Calculated properties

Calculations on a neutral missing oxygen atom (3-fold site) in NaH3O2 (Pbca) (48-atom supercell, referenced to the pure elements) with r²SCAN+D3(BJ) yield a formation energy of 3.8 eV.

With PET-OMAD-S+D3(BJ) (machine-learned potential), we obtain for a neutral Se vacancy (site 6 of 6) in Sn3GeS2Se6 (P3m1) (36-atom cell, from the pure elements) (remark: doubtful: it relaxed to a cell whose proportions differ from the given one's by over 8%) a formation energy of 0.8 eV.

Calculations on a neutral missing strontium atom in Li4SrBi2 (R-3m) (49-atom supercell, referenced to the pure elements) with r2SCAN meta-GGA yield a formation energy of 3.8 eV.

With r²SCAN+D3(BJ)-ATM, we obtain for a neutral Rb vacancy in RbAlSbH (R3m) (32-atom cell, from the pure elements) a formation energy of 2.7 eV.

With PET-OMat-S (machine-learned potential), we obtain for a neutral Rh-on-Ga antisite in Rh3PtGa2 (P2/m) (24-atom cell, from the pure elements) a formation energy of 1.7 eV.

With SevenNet-0+D3(BJ) (machine-learned potential), we obtain for a neutral missing hydrogen atom in HgC4N2H4Br2 (C2/m) (26-atom supercell, referenced to the pure elements) (remark: doubtful: it relaxed to a cell whose proportions differ from the given one's by over 8%) a formation energy of 2.3 eV.

With r²SCAN+rVV10, we obtain for a neutral Sn vacancy in BaAgAuSnSe4 (C2) (32-atom cell, from the pure elements) (remark: doubtful) a formation energy of 4.1 eV.

With DFT-LDA, we obtain for the neutral fluorine interstitial in ordered K1.5Na0.5MoO4 (P-3m1) (42-atom supercell, referenced to the pure elements) (remark: doubtful: it includes the strain energy of another functional's geometry) a formation energy of -1.4 eV.

With DFT (PBEsol), we obtain for a neutral missing gallium atom in GaAlBN3 (P21) (36-atom supercell, referenced to the pure elements) (remark: doubtful: the cell isn't fully relaxed) a formation energy of 6.3 eV.

With HSE06 hybrid DFT, we obtain for a neutral tungsten-on-hafnium antisite (site 2 of 3) in Hf3W3C4Si2 (P3m1) (48-atom supercell, referenced to the pure elements) (remark: doubtful: it includes the strain energy of another functional's geometry) a formation energy of 1.6 eV.

With SevenNet-l3i5 (machine-learned potential), we obtain for a neutral missing platinum atom in Fe3PtPd2 (Cmmm) (36-atom supercell, referenced to the pure elements) a formation energy of 2.7 eV.

Calculations on a neutral hafnium-on-scandium antisite in ScHf2ZrN4 (P2/m) (32-atom supercell, referenced to the pure elements) with r²SCAN+SOC (remark: doubtful: it includes the strain energy of another functional's geometry) yield a formation energy of 0.9 eV.